When digallium pentatelluride (Ga2Te5) (C2/m, No. 12) is calculated with HSE06 (remark: doubtful: it includes the strain energy of another functional's geometry), the formation energy is 0.0 eV atom⁻¹. When Cu7Au (Fm-3m, No. 225) is calculated with PBEsol, the atomic volume is 12 Å³/atom. When AlNiPtRu (F-43m, No. 216) is calculated with HSE06, the formation energy is -0.2 eV atom⁻¹. When ordered NbCoSi0.25Ge0.75 (P-43m, No. 215) is calculated with PBEsol, the electron effective mass m* is 0.23 m₀. We ran LDA on PbGeGa2F10 (C2) and found that its electron effective mass m* is 0.62 m₀. We ran HSE06 on NbZrLaO6 (P-31c, No. 163) (in the LaTiNbO6 lattice) and found that its electron effective mass m* is 1.53 m₀. When Sr4ZnCdSi4O2S12 (P-4) (+2% uniaxial strain along [100]) is calculated with HSE06, the calculated band gap E_g is 4.3 eV. We ran PET-OMat-S (machine-learned potential) on Al3B3N3P2As (P1, No. 1) and found that its lowest Γ-point phonon frequency excluding acoustic modes (imaginary reported as negative) is 118.2 cm^-1.